Q: What does transition-state theory on r²SCAN+rVV10 with PBEsol's prefactor give for a single Ru adatom at an A step (with a square microfacet), with Mn in every third site of its edge, of Ru(0001) (remark: this method missed its lab check on barriers; the added element's arrangement is assumed)?
A: The rate constant k(25 °C) per path for descent of the step by hopping is 0.0021 s⁻¹, the rate constant k(100 °C) per path for descent of the step by hopping is 2.2 s⁻¹, the rate constant k(250 °C) per path for descent of the step by hopping is 6100 s⁻¹ and the rate constant k(400 °C) per path for descent of the step by hopping is 500000 s⁻¹.

Q: What does transition-state theory on RPBE with r²SCAN+rVV10's prefactor give for a single Pd atom adsorbed at the B step edge (triangular microfacet) of Ir(111) (remark: the same calculation in r2SCAN+rVV10 missed its lab check on barriers)?
A: The rate constant k(25 °C) per path for descent of the step by hopping is 29000 s⁻¹, the rate constant k(100 °C) per path for descent of the step by hopping is 1.1e+06 s⁻¹, the rate constant k(250 °C) per path for descent of the step by hopping is 6.4e+07 s⁻¹ and the rate constant k(400 °C) per path for descent of the step by hopping is 6.2e+08 s⁻¹.

Q: What does transition-state theory on RPBE with r²SCAN+rVV10's prefactor give for Rh adatom at a close-packed Ag(100) step (remark: the same calculation in r2SCAN+rVV10 missed its lab check on barriers; the adatom is metastable, as it's lower once it enters or rearranges the surface)?
A: The rate constant k(25 °C) per path for descent of the step by hopping is 2.1e-06 s⁻¹, the rate constant k(100 °C) per path for descent of the step by hopping is 0.0098 s⁻¹, the rate constant k(250 °C) per path for descent of the step by hopping is 150 s⁻¹ and the rate constant k(400 °C) per path for descent of the step by hopping is 32000 s⁻¹.